{"formula": "am-InGaZnO₄", "case": "11 O atoms (those within 4 Å of the defect) at an O vacancy (charge +2; the missing O was bonded to 1 In and 2 Ga; nearest metals In at 2.1 Å, Ga at 2.6 Å, Ga at 2.7 Å, Ga at 2.8 Å and Zn at 3.0 Å)", "xc": "r²SCAN", "remark": "not checked against measurements; a learned potential made the glass; includes a lasting rearrangement of the glass; without the cell's charged background, about 0.2 eV higher per unit of positive charge", "average initial-state O 1s core-level binding energy shift relative to the same atoms in the defect-free structure [eV]": -0.09}